Calculated properties

| formula | space group | theory | B_0 [GPa] |
|---|---|---|---|
| tetragonal LiSiBO4 | I-4, No. 82 | DFT-r2SCAN | 102 |
| CaBi4O9 | P2/c | r2SCAN+rVV10 | 84 |
| cubic CdIn3SbTe4 | Pa-3, No. 205 | r2SCAN+rVV10 | 26 |
| FeRh2Zn | Fm-3m | DFT-r2SCAN | 210 |
| hexagonal KLaF4 | P-6, No. 174 | DFT-r2SCAN | 65 |
| Sc2TiCO2 | P63/mmc | DFT-r2SCAN | 192 |
| monoclinic RhPtSi2 | P2_1/m, No. 11 | DFT-r2SCAN | 205 |
| GaAlS3 | Cmc21 | r2SCAN+rVV10 | 46 |
| orthorhombic TiSi2P2SeS | Pnma, No. 62 | DFT-r2SCAN | 30 |
| tetragonal ZrZnGa22As24 | I-4m2, No. 119 | DFT-r2SCAN | 71 |
| orthorhombic YTi5Pt5AuGe6 | Pmm2, No. 25 | DFT-PBEsol | 150 |
| rhombohedral Ge5V6O25 | R-3, No. 148 | DFT-r2SCAN | 36 |